Simulation summary

According to r2SCAN, tetragonal HfTi2Pt4Bi4 (space group I-42m) has a density of 12.18 g/cc, a mean distance to the closest neighbouring atom of 2.712 Å, a cell parameter a of 6.439 Å, a c of 12.43 Å and an average distance from the Bi site to its first coordination shell of 2.904 Å.
According to PBEsol, monoclinic Cu3BiSe4 (space group C2/m) has a density of 7.530 g/cc, a mean distance to the closest neighbouring atom of 2.493 Å, a cell parameter a of 10.32 Å, a cell length b of 7.602 Å, a c of 4.031 Å and a conventional unit-cell parameter β of 93.66 °.
At the r2SCAN level, ZrTiAg2Si4 (space group P4mm) shows a density of 6.015 g/cc, a mean distance to the closest neighbouring atom of 2.673 Å, a cell parameter a of 3.739 Å, a c of 9.227 Å and a ⟨dNN⟩ (Ag site, 12-fold coordination) of 2.840 Å.
At the r2SCAN level, rhombohedral MnIrBr6 (space group R-3) shows a density of 5.859 g/cc, a mean distance to the closest neighbouring atom of 2.511 Å, a cell parameter a of 6.412 Å, a c of 17.35 Å and a ⟨dNN⟩ (Ir site, 6-fold coordination) of 2.490 Å.
At the PBEsol level, orthorhombic Ba2Mg2SiGe (space group Pmc21) shows a density of 4.352 g/cc, a mean distance to the closest neighbouring atom of 3.008 Å, a cell parameter a of 4.773 Å, a cell length b of 8.307 Å, a c of 8.159 Å and a ⟨dNN⟩ (Ba site, 16-fold coordination) of 3.667 Å.
According to HSE06, rhombohedral Na2AgRhCl6 (space group R3) has a density of 3.053 g/cc, a mean distance to the closest neighbouring atom of 2.472 Å, a cell parameter a of 6.722 Å, a c of 19.58 Å and a ⟨dNN⟩ (Ag site, 6-fold coordination) of 2.814 Å.
At the r2SCAN level, AlGa3N3As (space group Cm) shows a density of 5.370 g/cc, a mean distance to the closest neighbouring atom of 2.000 Å, a cell parameter a of 12.54 Å, a cell length b of 3.353 Å, a c of 5.874 Å and a conventional unit-cell parameter β of 117.8 °.
At the r2SCAN level, monoclinic MgCdRh2Ge (space group Cm) shows a density of 8.003 g/cc, a mean distance to the closest neighbouring atom of 2.556 Å, an average bond length from Mg to its 6 closest atoms of 2.835 Å and an average bond length from Cd to its 6 closest atoms of 2.833 Å.
At the r2SCAN level, trigonal Zn3Pb3Se5Te (space group P3m1) shows a density of 6.052 g/cc, a mean distance to the closest neighbouring atom of 2.638 Å, a cell parameter a of 4.114 Å, a c of 25.09 Å and a ⟨dNN⟩ (Pb site, 4-fold coordination) of 3.022 Å.
At the r2SCAN level, rhombohedral Au6TeSe6 (space group R-3m) shows a density of 9.591 g/cc, a mean distance to the closest neighbouring atom of 2.486 Å, a cell parameter a of 11.34 Å, a c of 8.320 Å and a ⟨dNN⟩ (Au site, 6-fold coordination) of 3.056 Å.
At the r2SCAN level, monoclinic La3Y3InGa2Ge3 (space group C2) shows a density of 6.089 g/cc, a mean distance to the closest neighbouring atom of 2.882 Å, a cell parameter a of 9.414 Å, a cell length b of 11.29 Å, a c of 6.116 Å and a conventional unit-cell parameter β of 104.2 °.
According to r2SCAN, Hf3Ir2Cu (space group P4/mmm) has a density of 15.85 g/cc, a mean distance to the closest neighbouring atom of 2.813 Å, a cell parameter a of 3.281 Å, a c of 9.567 Å and a ⟨dNN⟩ (Ir site, 8-fold coordination) of 2.819 Å.
At the r2SCAN level, rhombohedral SrCa3Ag6Al2 (space group R3m) shows a density of 5.708 g/cc, a mean distance to the closest neighbouring atom of 2.946 Å, a cell parameter a of 5.822 Å, a c of 27.03 Å and a ⟨dNN⟩ (Al site, 6-fold coordination) of 2.810 Å.
According to HSE06, monoclinic SbGa3Se4TeS (space group Cm) has a density of 4.646 g/cc, a mean distance to the closest neighbouring atom of 2.418 Å, a cell parameter a of 13.55 Å, a cell length b of 3.953 Å, a c of 12.70 Å and a conventional unit-cell parameter β of 122.1 °.
According to r2SCAN, cubic MgYFe4 (space group F-43m) has a density of 5.918 g/cc, a mean distance to the closest neighbouring atom of 2.697 Å, a cell parameter a of 7.229 Å and a ⟨dNN⟩ (Fe site, 6-fold coordination) of 2.556 Å.
According to r2SCAN, monoclinic Li2ScYSe4 (space group P2/m) has a density of 4.389 g/cc, a mean distance to the closest neighbouring atom of 2.768 Å, a cell parameter a of 6.839 Å, a cell length b of 3.963 Å, a c of 6.865 Å and a conventional unit-cell parameter β of 109.5 °.
At the r2SCAN level, rhombohedral Nb5V2 (space group R-3m) shows a density of 8.043 g/cc, a mean distance to the closest neighbouring atom of 2.699 Å, a cell parameter a of 4.569 Å, a c of 19.40 Å and a ⟨dNN⟩ (V site, 8-fold coordination) of 2.762 Å.
According to rVV10, Sn3STe3Se2 (space group P1) has a density of 5.896 g/cc, a mean distance to the closest neighbouring atom of 2.829 Å, a cell parameter a of 7.033 Å, a cell length b of 7.153 Å, a c of 7.175 Å and an average bond length from Se to its 3 closest atoms of 2.860 Å.
According to r2SCAN, rhombohedral Sc2PdAl3 (space group R-3m) has a density of 4.396 g/cc, a mean distance to the closest neighbouring atom of 2.765 Å, a cell parameter a of 5.351 Å, a c of 12.67 Å and a ⟨dNN⟩ (Sc site, 16-fold coordination) of 3.137 Å.
According to HSE06, monoclinic BaAgBiSeS2 (space group Pm) has a density of 6.022 g/cc, a mean distance to the closest neighbouring atom of 2.770 Å, a cell parameter a of 8.756 Å, a cell length b of 4.216 Å, a c of 9.232 Å and a conventional unit-cell parameter β of 104.9 °.
According to r2SCAN, cubic NiAu3Al8 (space group Pm-3m) has a density of 6.921 g/cc, a mean distance to the closest neighbouring atom of 2.478 Å, a cell parameter a of 5.922 Å and a ⟨dNN⟩ (Au site, 8-fold coordination) of 2.610 Å.
At the r2SCAN level, monoclinic La6As2SbBi2P (space group C2/m) shows a density of 6.588 g/cc, a mean distance to the closest neighbouring atom of 3.130 Å, a cell parameter a of 19.72 Å, a cell length b of 4.491 Å, a c of 9.078 Å and a conventional unit-cell parameter β of 103.0 °.
According to r2SCAN, AlVW (space group P3m1) has a density of 9.876 g/cc, a mean distance to the closest neighbouring atom of 2.634 Å, a cell parameter a of 4.351 Å, a c of 2.684 Å and a ⟨dNN⟩ (Al site, 14-fold coordination) of 2.840 Å.
At the r2SCAN level, Ba2AgO2Br (space group R-3m) shows a density of 5.056 g/cc, a mean distance to the closest neighbouring atom of 2.442 Å, a cell parameter a of 4.274 Å, a c of 30.80 Å and a ⟨dNN⟩ (Ag site, 2-fold coordination) of 2.025 Å.